MoSTe (Imm2), sheet, 1 layer / HSE / ionization energy: 5.51 eV